Computed values

- Sb₂Te₃, struck Te lattice atom, tetradymite structure, PKA bonded to 3 Sb, 140-atom supercell at 0 K, r2SCAN+rVV10 lattice constants, recoil direction [0.68 -1 0.32 0.05], 28° off the nearest bond direction, impact parameter 1.2 Å to the Te atom 4.1 Å ahead: r2SCAN molecular dynamics maximum excursion d_max of the primary knock-on atom (PKA) following a recoil of 6.91 eV 1.89 Å, maximum excursion d_max of the primary knock-on atom (PKA) following a recoil of 9.95 eV 2.87 Å, maximum excursion d_max of the primary knock-on atom (PKA) following a recoil of 11.9 eV 3.32 Å, maximum excursion d_max of the primary knock-on atom (PKA) following a recoil of 14.3 eV 3.65 Å, maximum excursion d_max of the primary knock-on atom (PKA) following a recoil of 17.2 eV 4.06 Å, maximum excursion d_max of the primary knock-on atom (PKA) following a recoil of 18.8 eV 4.57 Å
- GaN (P6₃mc, #186), struck Ga lattice atom, wurtzite, coordinated by 4 N, 192-atom supercell at 0 K, recoil direction about 3° from [0001̄] and 69° from the direction to a bonded neighbor, impact parameter 0.2 Å with the N atom 3.2 Å ahead: r2SCAN molecular dynamics maximum excursion d_max of the primary knock-on atom (PKA) following a recoil of 11.9 eV 1.73 Å, maximum excursion d_max of the primary knock-on atom (PKA) following a recoil of 14.3 eV 1.85 Å, maximum excursion d_max of the primary knock-on atom (PKA) following a recoil of 17.2 eV 1.98 Å, maximum excursion d_max of the primary knock-on atom (PKA) following a recoil of 20.6 eV 2.11 Å, maximum excursion d_max of the primary knock-on atom (PKA) following a recoil of 24.8 eV 2.24 Å, maximum excursion d_max of the primary knock-on atom (PKA) following a recoil of 29.7 eV 2.37 Å
- BN (F-43m), recoiling N atom, bonded to 4 B, 184-atom cell at 0 K, kicked along [0.75 0.4 1], 54° from pointing at a bonded neighbour, on a line that passes 0.9 Å from the N atom 2.4 Å ahead: r2SCAN molecular dynamics maximum excursion d_max of the primary knock-on atom (PKA) following a recoil of 35.7 eV 3.00 Å
- WSe₂, struck W lattice atom, 2H, atom with 6 Se neighbours, 150-atom supercell, 0 K, lattice constants from r2SCAN+rVV10, PKA direction ≈3° from [1̄010], 38° from the direction to a bonded neighbour, path passing 1.6 Å from the W atom 2.9 Å along it: r2SCAN molecular dynamics maximum excursion d_max of the primary knock-on atom (PKA) following a recoil of 35.7 eV 3.64 Å, maximum excursion d_max of the primary knock-on atom (PKA) following a recoil of 39.1 eV 3.98 Å, maximum excursion d_max of the primary knock-on atom (PKA) following a recoil of 42.8 eV 4.18 Å
- AlSb (F-43m), recoiling Sb atom, bonded to 4 Al, 144-atom cell at 0 K, kicked along [-0.08 -1 -0.75], 33° from pointing at a bonded neighbour, on a line that passes 0.7 Å from the Sb atom 4.3 Å ahead: r2SCAN molecular dynamics maximum excursion d_max of the primary knock-on atom (PKA) following a recoil of 20.6 eV 3.22 Å, maximum excursion d_max of the primary knock-on atom (PKA) following a recoil of 22.6 eV 3.33 Å, maximum excursion d_max of the primary knock-on atom (PKA) following a recoil of 24.8 eV 4.75 Å
- SiGe (F4̄3m, #216), struck Si lattice atom, [-1 0.15 0.55] recoil in a 144-atom cell at 0 K, 4-fold Ge coordination, launched 46° from the vector to a bonded neighbour, initial line of flight passing 1.1 Å from the Ge atom 4.5 Å ahead: r2SCAN molecular dynamics maximum excursion d_max of the primary knock-on atom (PKA) following a recoil of 51.4 eV 3.56 Å, maximum excursion d_max of the primary knock-on atom (PKA) following a recoil of 56.3 eV 3.61 Å, maximum excursion d_max of the primary knock-on atom (PKA) following a recoil of 61.6 eV 3.66 Å
- SiC (P6₃mc, #186), struck Si lattice atom, primary knock-on atom with 4 bonds to carbon on one of the crystallographically distinct 4H sites, supercell of 192 atoms at 0 K, launched in the [1 -0.61 -0.39 0.7] direction, 33° from head-on to a bonded atom, along a line missing the silicon atom 3.0 Å ahead by 0.7 Å: r2SCAN molecular dynamics maximum excursion d_max of the primary knock-on atom (PKA) following a recoil of 88.7 eV 3.21 Å
- Si₃N₄, struck N lattice atom, β-Si₃N₄, 3-fold-axis site, 3-coordinated (Si), 182 atoms at 0 K, PKA driven about 3° off a bond line toward the neighbour on it, 3° from the nearest bond, 87° from [0001], 0.1 Å impact parameter on the Si atom 1.7 Å ahead: r2SCAN molecular dynamics maximum excursion d_max of the primary knock-on atom (PKA) following a recoil of 35.7 eV 2.09 Å, maximum excursion d_max of the primary knock-on atom (PKA) following a recoil of 42.8 eV 2.38 Å, maximum excursion d_max of the primary knock-on atom (PKA) following a recoil of 46.9 eV 2.52 Å, maximum excursion d_max of the primary knock-on atom (PKA) following a recoil of 51.4 eV 2.95 Å, maximum excursion d_max of the primary knock-on atom (PKA) following a recoil of 56.3 eV 3.56 Å, maximum excursion d_max of the primary knock-on atom (PKA) following a recoil of 61.6 eV 3.33 Å